First-principles data

- a-SiO2 (4.1 OH/nm²), reaction O-H* + InMe3 → O-InMe2* + CH4 (InMe3 = trimethylindium) at a full inhibitor layer of (dimethylamino)trimethylsilane (bound by SiMe3(NMe2) + H* → SiC3H9* + C2H7N; 2.8 per nm²), cell footprint 1.45 nm², gas pressure set to 10 Pa: transition-state theory on optB88-vdW//r²SCAN+rVV10 (remark: not checked against measurements; one patch of a glass that a learned potential made; the slab has a lower form; with estimated vibrations) Arrhenius activation energy of the reaction from the adsorbed state (250 °C) 1.28 eV, log10 of the rate constant of the reaction from the adsorbed state in s⁻¹ (250 °C) -2.9, log10 of the reverse rate constant in s⁻¹ (250 °C) -4.1, log10 of the reaction probability per collision (250 °C) -13.2